trigonal ordered Ta1.5Nb0.5TiC3 (P3m1) | OFR2 | density of states within about 0.4 eV of the Fermi level: 0.314 states/eV per atom
orthorhombic Cu2CoPt6W3 (Cmmm) | HISS | density of states within about 0.4 eV of the Fermi level: 0.325 states/eV per atom | spin polarisation near the Fermi level: -5.36 % | largest spin moment on one atom: 2.106 μB | energy of mixing from WPt2Cu and WPt2Co in the P4/mmm structure: 16.72 meV/atom
hexagonal In2Ba (P6_3/mmc) | TM (remark: doubtful) | density of states within about 0.4 eV of the Fermi level: 0.169 states/eV per atom
Mo4Ag (P-1) | r2SCAN+SOC | density of states within about 0.4 eV of the Fermi level: 0.869 states/eV per atom
tetragonal GaFe3Si2 (P4/mmm) | TPSS | density of states within about 0.4 eV of the Fermi level: 0.609 states/eV per atom
orthorhombic ordered Pt2Si0.5Ge0.5 (Imma) | vdW-DF3-opt2 | density of states within about 0.4 eV of the Fermi level: 0.251 states/eV per atom
trigonal Sn3NbS8 (P-3m1), at 0.5 GPa | mBEEF | density of states within about 0.4 eV of the Fermi level: 0.289 states/eV per atom
monoclinic Sc6As2PS3 (C2/m) | DFT-PBEsol | density of states within about 0.4 eV of the Fermi level: 0.383 states/eV per atom
BaTl2Te4 (Cccm) | DFT-PBEsol | density of states within about 0.4 eV of the Fermi level: 0.160 states/eV per atom
tetragonal GaCo2Nb (I4/mmm) | DFT-HSE06 | density of states within about 0.4 eV of the Fermi level: 0.301 states/eV per atom | spin polarisation near the Fermi level: -22.94 % | largest spin moment on one atom: 1.474 μB
cubic RuGe (Pm-3m) | DFT-PBEsol | density of states within about 0.4 eV of the Fermi level: 0.239 states/eV per atom | shear modulus (Hill average): 82.82 GPa | Young's modulus (Hill average): 222.5 GPa | elastic constant C11: 434.0 GPa | elastic constant C12: 137.7 GPa | elastic constant C44: 54.94 GPa
monoclinic Pd2LuBaP2 (C2/m) | DFT-r2SCAN | density of states within about 0.4 eV of the Fermi level: 0.295 states/eV per atom | highest zone-centre vibration of the computed cell: 319.9 cm⁻¹
Y3AgAuIn (I4/mmm) | optB86b-vdW | density of states within about 0.4 eV of the Fermi level: 0.784 states/eV per atom
monoclinic Mo3Nb5C4 (Cm) | DFT-r2SCAN | density of states within about 0.4 eV of the Fermi level: 0.418 states/eV per atom | highest zone-centre vibration of the computed cell: 656.1 cm⁻¹ | energy of mixing from Mo2C and Nb2C in the P-3m1 structure: -23.49 meV/atom
tetragonal Ga2SbSe4 (I4/m) | MVS | density of states within about 0.4 eV of the Fermi level: 0.382 states/eV per atom
hexagonal ZnAgY (P-6m2) | DFT-r2SCAN | density of states within about 0.4 eV of the Fermi level: 0.679 states/eV per atom | Drude plasma energy (mean over directions): 5.354 eV | Drude plasma energy (in the basal plane): 5.414 eV | Drude plasma energy (along c): 5.233 eV | resistivity times mean free path, ρλ (mean over directions): 10.26 10⁻¹⁶ Ω m² | resistivity times mean free path, ρλ (in the basal plane): 10.76 10⁻¹⁶ Ω m²